Computed values

## InGaZnO4 (amorphous, low density, 4.75 g/cm³), O atom (bonded to 2 In and 1 Zn; 3.37 Å from the defect) at interstitial H (charge -1; as H on metal; nearest metals Zn at 1.7 Å, In at 1.9 Å, In at 3.4 Å, Zn at 3.5 Å and Ga at 3.5 Å)
HSE06 on r²SCAN geometries results
remark: such values missed their lab check; a learned potential made the glass; usually not the lowest form at this charge; includes a lasting rearrangement of the glass
NQCC C_Q for ¹⁷O: 3.28 MHz

## (100)-oriented orthorhombic Hf0.5Zr0.5O2 on amorphous SiO2, Zr atom (bonded to 6 O at 1.97 to 2.25 Å; 2.4 Å from the defect's centre; 1.1 Å into the orthorhombic Hf0.5Zr0.5O2 from the interface) at an O vacancy (charge +2; 0.3 Å into the orthorhombic Hf0.5Zr0.5O2 from the interface) in a stack
r²SCAN ΔSCF on HSE06 geometries results
remark: atoms' shifts narrowly missed their lab check; one small model of the interface; the alloy is an ordered stand-in; includes a wider rearrangement of the stack; atoms move off their sites; the defect has rebonded away from its first site
core-level Zr 3d binding-energy shift (relative to the mean line inside the orthorhombic Hf0.5Zr0.5O2 without the defect): 0.51 eV

## NO adsorbed on Si-terminated hexagonal MoSi2(10-11)
optB88-vdW//rev-vdW-DF2 results
remark: the same calculation in rev-vdW-DF2 missed its lab check; some starts fell apart, so it may be short-lived
surface binding energy of the adsorbate, Eb (negative if bound): -2.54 eV
formation energy (gas-phase references: NH3, H2O, H2): 1.55 eV

## slab model of the cubic HfO2 (111) surface (Fm-3m, free-standing, 5 cation layers), with 4 H2O taken up on each face per 44 Å² cell
r²SCAN+rVV10 results
remark: not checked against measurements; the film left that phase as it relaxed, and what it became depends on the search; some molecules are loosely bound and turn easily; sensitive to the arrangement of H
separation of cation layers 1 and 2 (layer 1 at the face with the higher vacuum level): 3.110 Å
separation of cation layers 2 and 3 (layer 1 at the face with the higher vacuum level): 3.126 Å
separation of cation layers 3 and 4 (layer 1 at the face with the higher vacuum level): 3.127 Å
separation of cation layers 4 and 5 (layer 1 at the face with the higher vacuum level): 3.109 Å

## clean (110) facet of W, reaction AlEt3 → AlEt2* + Et* (AlEt3 = triethylaluminium) at a full inhibitor layer of aniline (bound by aniline → C6H6N* + ½ H2; 2.0 per nm²), less one molecule per cell,, 1.48 nm² cell, gas at 10 Pa
transition-state theory on r²SCAN+rVV10 results
remark: not checked against measurements; an unconfirmed saddle; with estimated vibrations
log10 of the net turnover frequency in s⁻¹ at 150 °C, neglecting competing reactions: 4.4
log10 of the net turnover frequency in s⁻¹ at 250 °C, neglecting competing reactions: 4.3
log10 of the net turnover frequency in s⁻¹ at 350 °C, neglecting competing reactions: 4.3

## Hf-substituted brookite TiO2 (1 Hf replacing Ti per 16 formula units), stress-free
LDA results
remark: the same calculation in r2SCAN+rVV10 missed its lab check; these methods wrongly put other TiO2 phases below rutile; the brookite cell's phonons weren't tested
relative energy (rutile = 0): -33.0 meV per formula unit

## 0.25 ML O(hcp)-(2×2)/Ru(0001) + 7.9 Cl(ads) per nm², reaction Cl(g) → Cl(surface), 1.01 nm² cell
RPBE//r²SCAN+rVV10 results
remark: r2SCAN+rVV10 missed its lab check
coverage-averaged reaction energy, 0 → this coverage: -2.55 eV

## a 6-atom Au cluster on bare α-Al2O3(0001), unreacted with the surface
r²SCAN+rVV10 results
remark: this method missed its lab check; the flat form isn't level
energy of the heaped or upright form less the flat-lying form: 0.71 eV

## AlSb [F-43m], interstitial Zn, with the pure elements as reservoirs
HSE06 results
remark: a lower state may be missing; not checked against measurements
formation energy with the Fermi level at midgap: 1.69 eV
q minimizing the formation energy E_f(q) at EF = Eg/2 above the VBM: 0.00 e
defect formation energy at the valence band maximum (q = +2): 0.90 eV
defect formation energy at the valence band maximum (q = +1): 1.07 eV
defect formation energy at the valence band maximum (q = 0): 1.69 eV

## uncovered (111) face of rhodium, surface Rh atom (bonded to 9 Rh, and to Cl and Nb of the adsorbate; 0.2 Å above the adsorbate-free surface's top heavy atom; one of 2 alike) beside intact adsorbed NbCl5, coverage 1.01 per nm²
PBEsol ΔSCF on r²SCAN+rVV10 geometries results
remark: its lab check passed, but had no case like this; at best metastable, as a reacted form is lower
Rh 3d5/2 core-electron binding energy (CEBE) from EF on a scale anchored to one measured line: 307.01 eV
Rh 3d5/2 binding energy shift relative to the substrate peak: -0.21 eV

## amorphous 5:1:3 indium-gallium-zinc oxide, In atom (bonded to 6 O; to 5 O without the defect; 3.57 Å from the defect) at interstitial H (charge -1; as H on metal; nearest metals Zn at 1.7 Å, In at 1.7 Å, Zn at 2.5 Å, In at 3.1 Å and In at 3.3 Å)
LAK on r²SCAN geometries results
remark: such values missed their lab check, which had only other elements; a learned potential made the glass; usually not the lowest form at this charge
¹¹⁵In NMR quadrupolar coupling parameter C_Q: -259 MHz

## polar orthorhombic (Pca21) HfO2 with Sc on 6.25% of the cation sites and Nb on 6.25% of the cation sites, stress-free, one quasi-random Hf28Sc2Nb2O64 cell, uniform polarization reversal with the polar and spacer layers swapping roles
r²SCAN+rVV10 results
mean anion displacement relative to the cations: 0.572 Å
path-averaged Z* per anion: -1.96 e